Calculated properties

r²SCAN run on trigonal Al₂ZrTe₄Cl₂ (P-3m1), element: Te finished: average Te 3d5/2 screening shift = 0.96 eV
r²SCAN run on rhombohedral bismuth telluride BiTe₃ (R-3m), element: Te finished: average Te 3d5/2 screening shift = 0.21 eV